[optB88-vdW//rev-vdW-DF2] surface reaction SiH3Cl* → SiH3* + Cl* on CsCl-type RuSi (110), Ru/Si-terminated, carrying 12.3 F per nm² beforehand, surface cell area 0.97 nm² (remark: not checked against measurements; the surface itself rearranges; the layer rearranges into a lower form than its reference; an adsorbed state may be short-lived; it may split as it lands; the layer has a lower arrangement that the search missed; may include a further rebuilding of the surface): reaction energy for separately adsorbed reactants and products = 0.76 eV
[r2SCAN+rVV10//rev-vdW-DF2] reaction Pt(MeCp)(CH3)3* → Pt(MeCp)(CH3)2* + CH3* on Pt(111) (remark: this method puts whole depositions too far uphill; an adsorbate's ring lies on the surface, and has nearly left its metal): reaction energy for separately adsorbed reactants and products = -2.41 eV
[optB88-vdW//rev-vdW-DF2] H* + Ni(C2H5)Cl* → C2H6* + NiCl* on Al-terminated NiAl(100) (remark: this method puts whole depositions too far uphill): reaction energy for separately adsorbed reactants and products = 0.48 eV
[r2SCAN+rVV10//rev-vdW-DF2] surface reaction SiC(CH3)(NCH3)2(ads) → Me-amd(ads) + Si(ads) on Co(0001), Me-amd: N,N'-dimethylacetamidinate (remark: not checked against measurements): reaction energy for separately adsorbed reactants and products = -0.81 eV
[r2SCAN+rVV10//rev-vdW-DF2] O abstraction from HCOOH* forming CHOH* and O* on Ru(0001) functionalized with 2.5 acac per nm², 1.59 nm² cell, acac: acetylacetonate (remark: not checked against measurements): reaction energy for separately adsorbed reactants and products = -0.79 eV
[RPBE//rev-vdW-DF2] elementary step Si3H8* → SiH3SiHSiH3* + H* on CoSi(100) (Co/Si termination) precovered with 1.9 ethylcyclopentadienyl (EtCp) per nm², surface cell area 1.56 nm² (remark: not checked against measurements; it may split as it lands): reaction energy for separately adsorbed reactants and products = -0.29 eV
[r2SCAN+rVV10] Si0.5Ge0.5(100)-(2×1), with one F on each dimer atom, etch step (*Ge)GeF3 + *Ge-F → *Ge + *Ge + GeF4(g) (GeF4 leaving, with a neighbour's F; once the site has reacted with 2 F2), 1.22 nm² cell (remark: this method missed its lab check on desorption; one random arrangement of the alloy): reaction energy to the separated products = 1.66 eV, energy change on desorption of the gaseous product = 0.53 eV
[r2SCAN+rVV10//rev-vdW-DF2] decomposition of surface-bound HCOOH to surface-bound CHOH and O on Rh(211) with 9.4 coadsorbed CO per nm², surface cell area 1.07 nm² (remark: not checked against measurements; the slab's lower magnetic state isn't used): reaction energy for separately adsorbed reactants and products = 0.95 eV
[r2SCAN+rVV10//rev-vdW-DF2] the reaction ZrF* + H* → Zr* + HF* on Al-terminated D023-ZrAl3(110) (remark: this method puts whole depositions too far uphill): reaction energy for separately adsorbed reactants and products = 2.68 eV
[RPBE//rev-vdW-DF2] the reaction CH3CH2I* → C2H5* + I* on Ir(111) precovered with 2.9 PF3 per nm², 1.03 nm² cell (remark: not checked against measurements): reaction energy for separately adsorbed reactants and products = -0.78 eV
[r2SCAN+rVV10//rev-vdW-DF2] the reaction C2H4* → 2 CH2* on Si-terminated HfSi(210) (axes b < c < a) (remark: not checked against measurements): reaction energy for separately adsorbed reactants and products = -0.53 eV
[RPBE//r2SCAN+rVV10] otherwise H-covered Si(001)-2×1 with rebonded SB steps, reaction Br* + H* → HBr(g) (recombinative desorption) at the two atoms of the upper terrace's last dimer (Si-Br and Si-H), 4.73 nm² cell (remark: not checked against measurements; a structure isn't fully relaxed): reaction energy to the separated products = 2.53 eV